Simulation summary

With r²SCAN+rVV10, we obtain for the band of the rock of CH3 bonded to C (the 4th highest in wavenumber of 5 such; one mode per cell) at the reacting site after the step O-SiMe3* + [AlMe2(OiPr)]2 → O-Al2Me3(OiPr)2* + SiMe4 (earlier: SiMe3(NMe2) binds at O-H and loses NMe2 as HNMe2) on low-cristobalite SiO2(101) (single-silanol coverage: 4.9 nm⁻²) (1.6 nm² cell) (remark: not checked against measurements; the product may have lower forms) an IR intensity per cell from the dynamic dipole normal to the surface of 0.4 km/mol.

With DFT (PBEsol), we obtain for the band of the wag of BH2 bonded to two Ge (one mode per cell) at the reacting site after the step B2H6(g) → BH3* + BH3(g) (at two bonded surface atoms (bare Ge and bare Ge)) on otherwise H-terminated Si(110) (1.3 nm² cell) (remark: not checked against measurements; the product may have lower forms; rough, from few k-points) an IR intensity per cell summed over both in-plane directions of 130 km/mol.